PBEsol on HSE06 geometries gives molybdenum substituting for gallium in alpha-GaN (charge +1, spin 1, about C3v symmetry, nucleus: Mo with 4 N at 1.97 to 2.02 Å, part of the defect and with the most spin) (remark: transition-metal guests' couplings missed their lab check; the orbital term is left out, and may be large) an isotropic ⁹⁵Mo hyperfine coupling a of 46.5 MHz and a molybdenum-95 axial hyperfine coupling b (A∥ = a + 2b) of -4.22 MHz.

HSE predicts that an O vacancy with added H near the interface of Si4O5N2 on Si(001) (4.7 Å into the amorphous Si4O5N2 from interface 1) (remark: one site in one model; shallow levels aren't counted) has a q(E_F = E_VBM), Si of 1 e and a stable charge state at the Si CBM of 0.00 e.

ωB97M-V//r2SCAN+rVV10 gives pyridine adsorbed on α-quartz SiO2(10-10) with 7.6 vicinal silanols per nm² (non-dissociative adsorption, θ = 0.76 nm⁻²) (remark: the same calculation in r2SCAN+rVV10 missed its lab check) an E_ad (negative values indicate attraction to the surface) of -0.77 eV.

r²SCAN predicts that the titanium-silicon pair (Ti_Hf–Si_Hf) in monoclinic HfO2 (most stable configuration of each charge state) (remark: not checked against measurements) has a P_min (q = 0), lowest principal value of the elastic dipole tensor P_ij (P > 0 for expansion) of -22.4 eV, a median of the three elastic dipole tensor eigenvalues for the defect with charge 0 (positive when the crystal tends to expand) of -2.6 eV and a largest principal value of the elastic dipole tensor in charge state 0 (positive for lattice expansion) of 1.4 eV.

LAK on r2SCAN geometries predicts that a Ga atom (bonded to 5 O; 3.29 Å from the defect) at interstitial H (charge -1; as H on metal; nearest metals In at 1.9 Å, In at 1.9 Å, Ga at 3.2 Å, Ga at 3.3 Å and Ga at 3.3 Å) in In-Ga-Zn oxide (amorphous, 3:1:1 metal atomic ratio) (remark: such values missed their lab check; a learned potential made the glass; usually not the lowest form at this charge) has a ⁷¹Ga quadrupole coupling constant (C_Q) of -20.1 MHz.

harmonic transition-state theory on r2SCAN+rVV10//rev-vdW-DF2 predicts that the step Mo(C6H6)2* → Mo(cyclo[CCHCHCHCHCH])(C6H6)* + H* on Mo(110) at a CO precoverage of 9.1 × 10¹⁴ cm⁻² (1.75 nm² of surface per periodic cell) (remark: the same calculation in rev-vdW-DF2 missed its lab check on clean surfaces' barriers; the program warned about an electronic state; the barrier may be too low, as DFT didn't follow the whole path; DFT didn't follow the whole path; may be too fast, as any rise to the separated fragments isn't counted) has a log10 of the forward rate constant in s⁻¹ at 200 °C of 4.2, a log10 of the forward rate constant in s⁻¹ at 300 °C of 5.7 and a log10 of the forward rate constant in s⁻¹ at 400 °C of 6.8.

HSE06 on r2SCAN+rVV10 geometries gives P21/c HfO2 with 6.25% of the cations replaced by La and 6.25% by Ta (epitaxially strained to the (001) plane of the polar phase at 0% biaxial strain, in its own lowest-energy orientation, single Hf28La2Ta2O64 SQS) (remark: not checked against measurements) an energy relative to the polar orthorhombic Pca2_1 film of -38.4 meV per formula unit.

RPBE ΔSCF on r2SCAN+rVV10 geometries predicts that a Cl atom (bonded to Ta, and to Si of the surface; one of 2 alike) of intact adsorbed TaCl5 on CoSi2(111) (bare, Si-Co-Si termination) (at a coverage of 0.91/nm²) (remark: not checked against measurements; at best metastable, as a reacted form is lower) has a ΔE_B(Cl 2p3/2) + Φ(adsorbate-free surface), relative to the average over 5 Cl bonded to Ta in gaseous TaCl5 of -1.85 eV.

PBEsol ΔSCF on r2SCAN geometries predicts that the nitrogen-germanium pair (N_O–Ge_Zr) in m-ZrO2 (charge +1, on the O site with 3 Zr at 2.05 to 2.16 Å, atom: N with 1 O at 1.49 Å, 1 Ge at 1.88 Å and 2 Zr at 2.26 to 2.44 Å, part of the defect) (remark: such values missed their lab check) has a N 1s core-level shift with respect to N_O in the -1 charge state of 3.31 eV.

r²SCAN gives an O atom (bonded to 2 In and 1 Ga; to 2 In and 2 Ga without the defect; 2.74 Å from the defect) at an O vacancy (charge +2; the missing O was bonded to 3 In and 1 Ga; nearest metals In at 2.3 Å, Ga at 2.4 Å, In at 2.6 Å, In at 2.8 Å and In at 3.8 Å) in amorphous oxide of In and Ga in the atomic ratio 1:1 (remark: such values missed their lab check; a learned potential made the glass) a C_Q (e²qQ/h) of ¹⁷O of 5.66 MHz and a quadrupole asymmetry parameter η of 0.72.

PBEsol on rescaled r2SCAN geometries predicts that a bromine interstitial in Pd (#225) (minimum-energy position, CN = 6 (Br–Pd), via dissociation of HBr into dissolved Br and free H2) (remark: not checked against measurements; run without spin, though r2SCAN would give the crystal moments; the small cell strains the interstitial, raising its energy) has a heat of solution without zero-point correction of 4.73 eV and an impurity solution energy after r2SCAN zero-point correction of 4.74 eV.

HSE06 on r2SCAN geometries gives GaSb (F-43m) with a substitutional carbon concentration of 1.1×10²¹ cm⁻³ (6.25% of the gallium sublattice) (neutral dopants in a periodic supercell, lattice constants fixed at the undoped r2SCAN+rVV10 values, without SOC) (remark: not checked against measurements; its carriers are neither clearly free nor bound) an energy of the L valley above the CBM (undoped) of 0.178 eV and an undoped-host conduction valley offset from the CBM at 0.81 along Γ→X of 0.527 eV.